First-principles data

We ran r²SCAN on Pd<sub>3</sub>In<sub>8</sub>Ga [Pm-3m, #221] (remark: metallic, and in good metals electrons carry most of the heat) and found that its bulk over shear modulus is 2.79, its longitudinal sound speed is 3.72 km/s, its transverse sound speed is 1.83 km/s, its mean sound speed is 2.05 km/s, its Debye temperature is 217 K and its minimum lattice thermal conductivity is 0.52 W/(m K).